Simulation summary

With r2SCAN+rVV10, we obtain for Ir2Si2Sr (space group I4/mmm, no. 139) a net magnetization of 0.0 μ_B/atom.
With r2SCAN meta-GGA, we obtain for thallium(I) orthoborate (space group P63/m, no. 176) a net magnetization of 0.0 μ_B/atom.
Calculations on Y2SbTe (space group P4/mmm) with r2SCAN+rVV10 yield a net magnetization of 0.0 μ_B/atom.
With r2SCAN meta-GGA, we obtain for Ca15FeS16 (space group I4/mmm, no. 139) (remark: the magnetic order is undecided) a net magnetization of 0.1 μ_B/atom.
With r2SCAN+rVV10, we obtain for Sc3AlO (space group Pm-3m) a net magnetization of 0.0 μ_B/atom.
Calculations on RuSi31 (space group I-43m, no. 217) with r2SCAN meta-GGA yield a net magnetization of 0.0 μ_B/atom.
Calculations on CdSe4Zn3 (space group P-43m, no. 215) with r2SCAN meta-GGA yield a net magnetization of 0.0 μ_B/atom.
Calculations on LaRhSn2 (space group Cmcm, no. 63) with r2SCAN+rVV10 yield a net magnetization of 0.0 μ_B/atom.